Calculated properties

transition-state theory on HSE06-D3(BJ)//r2SCAN+rVV10 gives the reaction O-H* + CoCp2 → O-Co(C5H5)* + CpH (CoCp2 = bis(cyclopentadienyl)cobalt) at a full inhibitor layer of (dimethylamino)trimethylsilane (bound by SiMe3(NMe2) + H* → SiC3H9* + C2H7N; 2.8 per nm²) on amorphous SiO2 with 4.1×10¹⁴ OH/cm² (supercell area 1.45 nm², p_gas = 10 Pa) (remark: not checked against measurements; a higher saddle may lie on the way; from a constrained structure, not a true saddle; one patch of a glass that a learned potential made; the slab has a lower form; with estimated vibrations) a k_B T² d ln k/dT for the reaction from the adsorbed state at 250 °C of 3.27 eV, a log10 of the rate constant from the adsorbed state in s⁻¹ at 250 °C of -20.3 and a log10 of the reaction probability at 250 °C of -32.4.